compound & case & functional & remark & energy relative to the perovskite phase [meV per formula unit] \\
\hline
4H hexagonal RbNbO3 & stress-free & HSE06 on r2SCAN+rVV10 geometries & not checked against measurements; the perovskite cell is probably only metastable; the 4H hexagonal cell's phonons weren't tested & 76.6 \\